DFT results

Ba2TeSeS2 (No. 6)
functional: rev-vdW-DF2
energy of mixing from BaSeS and BaTeS in the Cmcm structure: 6.708 meV/atom

ZrTiCoNiGe2 (Pm)
functional: PET-OMat-S (machine-learned potential)
bulk modulus: 151 GPa

ZrTa3Ir4Si4 (Pm), neutral Ir vacancy (site 3 of 4), 24-atom cell, from the pure elements
functional: HSE06 hybrid DFT
remark: doubtful: it includes the strain energy of another functional's geometry
defect formation energy: 3.44 eV

Zn8S5SeTe2 (P3m1), neutral S-on-Te antisite (site 1 of 2), 64-atom cell
functional: DSH
theoretical widest gap near the Fermi level: 1.498 eV
theoretical gap between filled and empty levels: 1.498 eV

PdSn (No. 194)
functional: HISS
theoretical band gap: 0.00 eV
experiment: PdSn (B31, Pnma): band gap 0 eV (a metal, no gap)

Pt5Al (No. 123)
functional: DFT (PBEsol)
density of states within about 0.2 eV of the Fermi level: 1.129 states/eV per atom
shear modulus (Hill average): 71.24 GPa
Young's modulus (Hill average): 195.7 GPa
elastic constant C11: 395.3 GPa
elastic constant C12: 153.8 GPa
elastic constant C13: 224.0 GPa

Ti6Zn5CoN2 (No. 74), far pair
functional: r2SCAN meta-GGA
shortest distance between the two Co atoms: 4.012 Å

Hf2Sn, thin (001)-oriented layer, about 14 Å thick, with Ti for the outermost Hf
functional: DFT (PBEsol)
mean distance to the nearest neighbour: 2.881 Å
height between the outermost atoms: 12.08 Å
distance from a replaced site to the nearest atom of the rest of the film: 2.798 Å

YRuSi(100) surface (No. 129), 10.4 Å film
functional: r²SCAN+SOC
remark: doubtful: it includes the strain energy of another functional's geometry
surface energy: 1.81 J/m²

TaBSe (No. 166)
functional: DFT-LDA
remark: doubtful: it includes the strain energy of another functional's geometry
energy of formation: -0.85 eV per atom

Sc2Co2Si (Immm), (100) surface, 5.6 Å film
functional: DFT-LDA
density of states within about 0.2 eV of the Fermi level: 0.914 states/eV per atom

Mn3Pt5 (P2/m), neutral Pt vacancy (site 4 of 4), 32-atom cell
functional: DFT (PBEsol)
mean outward shift of the defect site's first shell of neighbours: -0.042 Å
largest shift of a host atom: 0.066 Å